Computed values

With GGA-PBE, we obtain for cubic Ru2TaLi (Fm-3m, No. 225) a density of 11.35 g/cm³, a mean distance to the nearest neighbour of 2.647 Å, a lattice constant a of 6.112 Å and a mean distance from the Ta site to its 8 nearest neighbours of 2.647 Å.

With GGA-PBE, we obtain for La2ScGaO6 (Fm-3m) (remark: doubtful) a hole mass (harmonic mean over directions) of 0.954 m_e.

With SevenNet-0 (machine-learned potential), we obtain for orthorhombic MoWO5 (Amm2, No. 38) (+3.6% biaxial strain in the (001) plane) an energy relative to the unstrained cell of 39.21 meV/atom and a mean in-plane stress, positive in tension of 11.69 GPa.

With PET-OMAD-S (machine-learned potential), we obtain for Cr (Im-3m) a bulk modulus of 247 GPa. In the lab, Cr (Im-3m) shows a bulk modulus of 160 GPa (bcc).